Computed values

monoclinic AuCuNi3Sn2 [Cm], (0 1 0) facet, 5.9 Å thin film by PET-OMat-S (machine-learned potential) → surface energy 1.04 J/m^2
tetragonal Al3Pt2Rh [P4/mmm], (1 1 0) facet, 8.2 Å thin film by HSE06 hybrid DFT (remark: doubtful: it includes the strain energy of another functional's geometry) → surface energy 1.49 J/m^2
WMoIrAg [Pmma], (001) surface, 9.8 Å film by r²SCAN+SOC (remark: doubtful: it includes the strain energy of another functional's geometry) → surface energy 2.93 J/m^2
tetragonal AlMoTaTi [P4mm], (1 1 0) facet, 6.9 Å thin film by PET-MAD-S 1.6 (machine-learned potential) → surface energy 2.44 J/m^2
monoclinic Cr2O8Sr3 [C2], (1 0 0) facet, 4.3 Å thin film by DFT-LDA (remark: doubtful: it includes the strain energy of another functional's geometry) → surface energy 1.11 J/m^2
orthorhombic AlCo2 [Cmmm], (1 0 0) facet, 8.0 Å thin film by DFT (PBEsol) → surface energy 2.38 J/m^2
orthorhombic InPRh2 [Pmmn], (1 0 0) facet, 7.1 Å thin film by DFT-LDA (remark: doubtful: it includes the strain energy of another functional's geometry) → surface energy 1.72 J/m^2
tetragonal RuSn3Y [I4mm], (1 0 0) facet, 7.0 Å thin film by SevenNet-l3i5 (machine-learned potential) (remark: doubtful: the cell's symmetry or starting geometry may have kept it from a lower structure) → surface energy 0.54 J/m^2
InGa3PAs3 [P1], (010) surface, 4.0 Å film by DFT (PBEsol) → surface energy 0.53 J/m^2
monoclinic BrF2NaSn [P21/m], (0 1 0) facet, 4.0 Å thin film by PET-MAD-S 1.6 (machine-learned potential) → surface energy 0.17 J/m^2
orthorhombic Cd2Se3Zn [Imm2], (0 1 0) facet, 12.6 Å thin film by r²SCAN+D3(BJ)-ATM → surface energy 0.47 J/m^2
BaAuZnIn [R3m], (11-20) surface, 9.1 Å film by PET-MAD-S 1.6 (machine-learned potential) → surface energy 0.71 J/m^2